DFT results

- vanadium- and nitrogen-doped tetragonal ZrO2 (space group P42/nmc) with V on 6.25% of the cation sites and N on 3.12% of the anion sites, zero stress, one Zr30V2O62N2 special quasirandom structure (SQS): DFT (r2SCAN) (remark: the same calculation in r2SCAN+rVV10 missed its lab check) total energy relative to the ferroelectric orthorhombic phase (Pca21) 5.7 meV per formula unit
- Si (silicon), complex of substitutional antimony and substitutional bismuth (Sb(Si)–Bi(Si)), net spin moment: 0 μB for charge +2, 1 μB for charge +1: HISS (remark: the pair isn't bound at some charges; such values missed their lab check) spectral width of the emission at T = 0 K (e⁻ capture, initial q = +2) 0.04 eV, 0 K emission peak width (FWHM) for capture of a VBM hole by the +1 charge state 0.06 eV
- Ru(0001)-p(2×2)-O (θ = 1/4, hcp sites), Ga atom (bonded to 3 Cl, and to O of the surface) of intact adsorbed GaCl3, at a coverage of 0.99/nm²: r2SCAN on r2SCAN+rVV10 geometries (remark: at best metastable, as a reacted form is lower) Bader charge on Ga in the ground state 1.66 e, atoms-in-molecules (AIM) charge on Ga with the core vacancy present and its charge counted 1.86 e, extra electrons in the adsorbate's Bader volumes with the core hole relative to the ground state (overestimate of charge transfer) 0.60
- the gas-phase protolysis WBr4Cl + HCl → WBr3Cl2 + HBr: ωB97M-V//ωB97X-D3(BJ) (remark: this method missed its lab check on transition metals' reaction enthalpies; strong spin-orbit coupling is left out) H(products) − H(reactants) at 298 K 1.1 kJ/mol, molar Gibbs energy change on reaction at 100 °C and a pressure of 1 bar -2.0 kJ/mol, molar Gibbs energy change on reaction at 200 °C and a pressure of 1 bar -3.0 kJ/mol, molar Gibbs energy change on reaction at 300 °C and a pressure of 1 bar -4.0 kJ/mol, molar Gibbs energy change on reaction at 400 °C and a pressure of 1 bar -5.1 kJ/mol
- wurtzite CdSe (P63mc) with Ga on 2.78% of the Cd sites (4.9×10²⁰ cm⁻³), periodic array of neutral dopants, at the undoped r2SCAN+rVV10 lattice, no spin-orbit coupling: TASK on r2SCAN geometries (remark: the same calculation in HSE06 missed its lab check; the mass is rough, as the band is strongly mixed) electron optical effective mass 0.380 m_e, unscreened plasma energy ħω_p 1.33 eV
- reaction Ni(acac)2(g) + SiH3Cl(g) → NiSi(s) + 2 Hacac(g) + HCl(g), Hacac: acetylacetone (enol), acac: acetylacetonate: rev-vdW-DF2 (remark: this method missed its lab check, putting depositions too far uphill) ΔE_elec of reaction -1.01 eV, Δ_rG at 200 °C, p_i = 1 bar for every gas -1.70 eV, Δ_rG at 300 °C, p_i = 1 bar for every gas -1.85 eV, Δ_rG at 400 °C, p_i = 1 bar for every gas -2.00 eV
- hydroxylated monoclinic ZrO2(001), with 7.5 bridging OH per nm², band of the bend of OH bonded to two Zr (the 3rd highest in wavenumber of 4 such; 3 modes per cell) at the reacting site before the step O-H* + SiMe3(NMe2) → O-SiMe3* + HNMe2, 1.1 nm² cell: r2SCAN+rVV10 (remark: such values missed their lab check in r2SCAN+rVV10; less sure, as it couples to atoms that were held) ω_harm (intensity-weighted mean) 577 cm^-1, harmonic frequency ω of the deuterated analog (D for H) 476 cm^-1
- AlN (aluminum nitride), complex of a vacant aluminum site and a sulfur dopant on a nitrogen site (Vac(Al)–S(N)), net spin moment: 1 μB for charge -1, 0 μB for charge -2: DFT (r2SCAN) (remark: such values missed their lab check) structural relaxation energy of the q = -1 state from the atomic positions of the q = -2 state 0.55 eV, S_HR in charge state -1, from the geometry of charge state -2 8.4, effective phonon energy at charge -1, -1/-2 configuration coordinate 52 meV, structural relaxation energy of the q = -2 state from the atomic positions of the q = -1 state 0.75 eV, S_HR in charge state -2, from the geometry of charge state -1 11, effective phonon energy at charge -2, -1/-2 configuration coordinate 59 meV
- AlN, layered hexagonal, buckling suppressed by constraint, cation-site dopants Mg (16.7%) and Hf (16.7%), lattice-matched in plane to wurtzite (0001), biaxially strained by 0%, one SQS supercell (Al32Mg8Hf8N48): r2SCAN+rVV10 V/N_cation 20.45 Å3, axial ratio 1.394, average in-plane stress (positive = tensile, negative = compressive) -26.0 GPa
- Ba,W co-doped antipolar orthorhombic Pbca HfO2 with 6.25% Ba and 6.25% W on the cation sites, zero stress, one Hf28Ba2W2O64 special quasirandom structure (SQS): r2SCAN+rVV10 mean Bader net atomic charge on barium 1.54 e, mean Bader net atomic charge on hafnium 2.72 e, mean Bader net atomic charge on tungsten 3.13 e, mean Bader net atomic charge on oxygen -1.34 e
- 4H-silicon carbide, complex of a titanium dopant on a silicon site and a magnesium dopant on a silicon site (Ti(Si)–Mg(Si)), at the h site of Si and the k site of Si, spin moment 3 μB in charge state +1 and 2 μB in charge state 0: DFT (r2SCAN) (remark: the spin is unsure; the pair isn't bound at some charges; one charge would lose its carrier to a band) configuration-coordinate difference ΔQ between the q = +1 and q = 0 equilibrium geometries 0.62 amu^½ Å, maximum atomic displacement between charge states +1 and 0 0.05 Å
- ZnO (zinc oxide) (P63mc), cleavage fracture on (0001) planes, wz, cut across a 1.98 Å interplanar spacing, Zn/O terminations on opposite sides: DFT (r2SCAN) rigid-body separation energy E_sep at a crack opening of 0.15 Å 0.159 J m⁻², rigid-body separation energy E_sep at a crack opening of 0.3 Å 0.506 J m⁻², rigid-body separation energy E_sep at a crack opening of 0.45 Å 0.929 J m⁻², rigid-body separation energy E_sep at a crack opening of 0.6 Å 1.368 J m⁻², rigid-body separation energy E_sep at a crack opening of 0.8 Å 1.918 J m⁻², rigid-body separation energy E_sep at a crack opening of 1.05 Å 2.494 J m⁻²
- clean Al(111), Cl atom (bonded to Al of the surface) of the adsorbed product of the step SiCl4 → SiCl3* + Cl*, at a coverage of 0.91/nm²: PBEsol ΔSCF on r2SCAN+rVV10 geometries (remark: not checked against measurements; the product may have lower forms) Cl 2p3/2 binding energy shift relative to Cl bonded to Si in gas-phase SiCl4 (work function of the adsorbate-free surface added) -4.49 eV
- (2×2) reconstruction of clean InAs(111)B, reaction In(CH3)3(g) → In(CH3)2* + CH3* (dissociative adsorption) at two atoms of one trimer (bare As and bare As), cell cross-section 1.92 nm² parallel to the surface: rev-vdW-DF2//r2SCAN+rVV10 (remark: not checked against measurements) pre-reaction adsorption energy, negative when bound -0.56 eV, ΔE_rxn from the separated reactants to the product, at the most favourable site found -1.06 eV
- inward hopping of B at the Al termination of RuAl(100), 1.4 B atoms/nm², from the lowest-energy site within 2.15 Å below the surface to the lowest-energy site at a depth of 2.15–4.3 Å: r2SCAN+rVV10 on rescaled rev-vdW-DF2 geometries (remark: not checked against measurements; metastable, as a structure with a displaced host atom lies lower; a lower minimum on the outer side makes the barrier from there higher; not the effective barrier, as the route passes a lower minimum that would trap the atom) saddle-point energy relative to the initial site, ZPE not included 0.60 eV
- indium zinc oxide (amorphous, 1 In per 3 Zn), Zn atom (bonded to 4 O; 3.50 Å from the defect) at an O vacancy holding one H (charge +1; as H on metal; the missing O was bonded to 4 Zn; nearest metals Zn at 1.9 Å, Zn at 2.0 Å, Zn at 2.0 Å, Zn at 3.0 Å and Zn at 3.5 Å): DFT (r2SCAN) (remark: not checked against measurements; a learned potential made the glass; without the cell's charged background, about 0.2 eV higher per unit of positive charge; with the core hole its sign may differ) initial-state zinc 1s core-electron binding energy minus its mean value in the film without defects 0.04 eV, change in the atom's initial-state Zn 1s binding energy on introducing the defect 0.17 eV
- MgO (Fm-3m), Ga on Mg's site next to Ga on Mg's site, in its lowest form at each charge: DFT (r2SCAN) (remark: not checked against measurements) lowest principal elastic dipole moment at charge 0 (positive sign: defect expands the lattice) 10.8 eV, intermediate eigenvalue of the elastic dipole tensor in charge state 0 (positive for lattice expansion) 12.9 eV, highest principal component of the elastic dipole tensor, P_max (charge state 0, positive for expansion of the host) 14.6 eV
- bixbyite scandium oxide, migration of the Zr(Sc)–Vac(Sc) pair, path: the lowest for long-range travel, charge -2: DFT (PBEsol) (remark: not checked against measurements) diffusion energy barrier 2.80 eV
- beta-silicon nitride (P63/m), complex of a hafnium dopant on a silicon site and a carbon dopant on a silicon site (Hf(Si)–C(Si)), net spin moment: 1 μB for charge -1, 0 μB for charge -2: HISS (remark: it has rearranged away from the named sites; this method missed its lab check) double acceptor level (-1/-2) above E_v 4.53 eV, double acceptor level (-1/-2) below E_c 2.09 eV
- the gas-phase protolysis NiCp2 + CH3CH2OH → Ni(CH3CH2O)Cp + CpH: transition-state theory with Eckart tunneling on PW6B95-D3(BJ)//ωB97X-D3(BJ) (remark: the same calculation in ωB97M-V missed its lab check on rates) log10 rate constant (cm3 molecule-1 s-1, 100 °C, high-P limit) -28.3, log10 rate constant (cm3 molecule-1 s-1, 200 °C, high-P limit) -25.3, log10 rate constant (cm3 molecule-1 s-1, 300 °C, high-P limit) -23.4, log10 rate constant (cm3 molecule-1 s-1, 400 °C, high-P limit) -22.0
- tetragonal germanium dioxide, manganese dopant on a germanium site (Mn(Ge)), charge -1, spin 2, about D2h symmetry, nucleus: Mn with 6 O at 1.92 to 2.04 Å, part of the defect and with the most spin: r2SCAN on HSE06 geometries N↑ − N↓ in the atom's Voronoi cell 3.666 electrons
- amorphous mixed oxide of indium, gallium and zinc in the atomic proportions 3:1:1, H that isn't a hydroxyl's at an O vacancy holding one H (charge 0; with one electron trapped on metals): DFT (r2SCAN) (remark: not checked against measurements; a learned potential made the glass; such forms are almost never the stable ones; most sites may ionize in a larger cell; some sites aren't minima in HSE06; some sites have a separate and much higher structure than the next lower charge's) A_iso(¹H) (avg. of 12 sites) 92 MHz, lowest ¹H Fermi contact hyperfine coupling among 12 sites 25 MHz, maximum isotropic hfc constant for ¹H (12 sites) 257 MHz, spread (1 s.d.) of the isotropic hyperfine constant a_iso of ¹H among 12 sites 59 MHz, isotropic ¹H hyperfine constant averaged over the 4 sites coordinated by 2 In 81 MHz, isotropic ¹H hfcc, average of the 5 sites where it's bound to 1 In and 1 Zn 114 MHz
- freestanding (211)-oriented antipolar Pbca Hf0.5Zr0.5O2 thin film with a thickness of 5 cation layers, 8 H2O adsorbed on each side of the slab per 90 Å² cell, Hf and Zr on alternating planes, indexed to a 10.0 × 5.2 × 5.1 Å bulk cell: r2SCAN+rVV10 (remark: not checked against measurements) energy measured from the monoclinic (P21/c) bulk and a reservoir of free H2O at 0 K -52.6 meV per cation
- α-cristobalite SiO2(101) with a single-silanol density of 4.9 nm⁻², reaction O-GaEt2* + H → O-GaEt(CH2CH2)* + H2 (hydrogen abstraction by a radical; following O-H* + GaEt3 → O-GaEt2* + C2H6; the grafted Ga is bonded to one O and one OH of the surface), calculated in a cell of 1.63 square nanometers: rev-vdW-DF2//r2SCAN+rVV10 (remark: not checked against measurements) energy of reaction ΔE_r (reactants and products both separated) -0.43 eV, energy of the adsorbed products relative to the separated reactants, prior to desorption -0.45 eV, desorption energy of the gas-phase product 0.03 eV
- tetragonal lead titanate, bromine dopant on an oxygen site (Br(O)), at the 1b Wyckoff position with 1 Ti nearest neighbours, average distance 1.76 Å: DD-RSH-CAM (remark: this method missed its lab check) donor level (+1/0) above E_v 2.40 eV, donor level (+1/0) below E_c 1.46 eV
- product complex of the gas-phase ligand exchange Ir(hfac)(CO)2 + SiH3N(CH3)2 → Ir(N(CH3)2)(CO)2 + SiH3OC(CF3)(CHC(CF3)(O)), singlet; hfac: hexafluoroacetylacetonate: PBE0-D3(BJ)//ωB97X-D3(BJ) (remark: not checked against measurements) H − H(separated reactants) at 298 K -30.4 kJ/mol
- amorphous mixed oxide of indium, gallium and zinc in the atomic proportions 2:1:3, Zn atom (bonded to 4 O; to 5 O without the defect; 2.53 Å from the defect) at an O vacancy holding one H (charge -1; as H on metal; the missing O was bonded to 2 In, 1 Ga and 1 Zn; nearest metals In at 2.0 Å, In at 2.2 Å, Zn at 2.5 Å, Ga at 3.0 Å and Zn at 3.1 Å): LAK on r2SCAN geometries (remark: such values missed their lab check; a learned potential made the glass; metals trap two of the electrons, and in HSE06 such forms are almost never as stable as charge +1) electric quadrupole interaction constant C_Q(⁶⁷Zn) -34.2 MHz
- ZrSiO4 (I41/amd), Al on Si's site, charge 0, spin 1/2, about Cs symmetry: DD-PBE0 on HSE06 geometries (remark: a lower, rearranged state exists) net spin magnetization summed over all Al sites -0.01 electrons, net spin magnetization summed over all O sites 1.03 electrons, net spin magnetization summed over all Si sites 0.00 electrons, net spin magnetization summed over all Zr sites -0.02 electrons
- GaN (gallium nitride), complex of a phosphorus dopant on a nitrogen site and a manganese dopant on a gallium site (P(N)–Mn(Ga)), charge q = +2, electron spin 1, symmetry ≈ C_3v: PBEsol on HSE06 geometries net spin magnetization summed over all Ga sites 0.13 electrons, net spin magnetization summed over all Mn sites 1.78 electrons, net spin magnetization summed over all N sites 0.09 electrons, net spin magnetization summed over all P sites -0.01 electrons
- reaction CH4* → CH3* + H* on Ni-terminated δ-Ni2Si(100) (axes b < a < c) precovered with 7.6 CH3 per nm², 1.05 nm² of surface per periodic cell: harmonic transition-state theory on rev-vdW-DF2 (remark: this method missed its lab check on clean surfaces' barriers; the layer rearranges into a higher form than its reference, and a lower one may exist; the search may have missed a lower arrangement of the layer) log10 k_fwd (s⁻¹) at 200 °C -8.4, log10 k_fwd (s⁻¹) at 300 °C -5.2, log10 k_fwd (s⁻¹) at 400 °C -2.9, log10 of the reverse rate constant in s⁻¹ at 300 °C, per site at unit coverages 11.6, decadic logarithm of the reactive sticking coefficient at 300 °C in the absence of blocking by the layer -16.9
- copper on Al sites in the RuAl(110) / N-terminated TiN(111) coincidence interface, interfacial solute density of one atom per 1.64 nm², 13:21 surface cells in coincidence at 11.3°, TiN side strained by 1.7% and -1.2%: RPBE (remark: the same calculation in r2SCAN missed its lab check; an idealized interface, with no sites tried inside the TiN) Rice-Wang change in work of separation per solute atom, solute on the RuAl fracture surface (negative if embrittling) -0.09 eV
- Rh(Me-amd)(CO)2(ads) → Rh(CH3NC(CH3)NCH2)(CO)2(ads) + H(ads) on the Rh(111) surface precovered with 11.4 Al atoms per nm², 1.57 nm² cell, Me-amd: N,N'-dimethylacetamidinate: optB88-vdW//rev-vdW-DF2 (remark: the same calculation in rev-vdW-DF2 missed its lab check on clean surfaces' barriers; the surface itself rearranges; the layer rearranges into a higher form than its reference, and a lower one may exist; an adsorbed state may be short-lived; it may split as it lands; the layer has a lower arrangement that the search missed; the search may have missed a lower arrangement of the layer) forward activation barrier from the adsorbed reactant 0.87 eV